- I4PbSn, 2D sheet: DFT-PBE mean in-plane stiffness (2D Young's modulus) 13.99 N/m
- Mn3Sn (P63/mmc), spins alternating (0001) planes: DFT-PBEsol mean atomic volume 13.3 Å³/atom
- CNTi4 (I-4m2), uniaxial strain ε = +2% along [100]: DFT-PBEsol mean atomic volume 12.9 Å³/atom
- InAl2Sb2As (P3m1): optB88-vdW mean atomic volume 29.7 Å³/atom
- BaCaO6Ru2 (I-42m), at the lattice parameters of SrCaRu2O6: DFT-PBE electronic density of states near the Fermi level (within about 0.2 eV) 0.448 states/eV per atom, spin polarization near the Fermi level -36.34 %, maximum atom-resolved spin moment 1.276 μ_B
- Be5Pd (F-43m), (110)-plane biaxial strain: -1%: DFT-PBEsol electronic density of states near the Fermi level (within about 0.2 eV) 0.142 states/eV per atom
- ILiO4 (I41/a): DFT-PBE (remark: without LO-TO splitting) maximum zone-center phonon frequency (no LO-TO splitting) 808 cm^-1
- Al2Ge3Li2O12Si (P1): rigid-ion Morse (force field) mean atomic volume 10.6 Å³/atom